{"compound": "V6GeGa", "space_group": "Pm-3, #200", "method": "DFT (PBEsol)", "magnetic moment per atom [μB per atom]": 0.16}
{"compound": "Li2Fe3TaO8", "space_group": "C2/m, #12", "method": "PBE+U", "magnetic moment per atom [μB per atom]": 0.36}
{"compound": "Zn2MnFeF10", "space_group": "P2_1/c, #14", "method": "DFT (r2SCAN)", "magnetic moment per atom [μB per atom]": 0.00}
{"compound": "CoRh", "space_group": "P4/mmm, #123", "system": "at p = 12 GPa", "method": "DFT (PBE)", "magnetic moment per atom [μB per atom]": 0.92}